Crystal & Symmetry & Case & Method & E$_{surf}$ [J/m2] \\
\hline
ordered Mg$_{0.25}$Zn$_{0.75}$O & Pmn2$_{1}$ & (2 1 0) surface plane & r2SCAN & 1.20 \\
Ag2Al2Se3S & C2 & (11-1) surface & r2SCAN & 0.45 \\